DFT results

| Compound | Symmetry | Functional | Result |
|---|---|---|---|
| K2Na(NH2)3 | P4_2/m | r2SCAN | electron mass (in the ab plane) 0.49 m_e; electron mass (along c) 0.50 m_e |
| TlHCl2 | I4/mcm | r2SCAN+rVV10 | electron mass (in the ab plane) 0.50 m_e; electron mass (along c) 0.25 m_e |
| NaLiHgSe2 | C2/m | r2SCAN+rVV10 | electron mass (along b) 0.11 m_e; electron mass (at 3° from [101]) 0.14 m_e; electron mass (at 22° from c) 0.44 m_e |
| CuFeCrO4 | P4_122 | r2SCAN+U | electron mass (in the ab plane) 6.3 m_e; electron mass (along c) 2.8 m_e |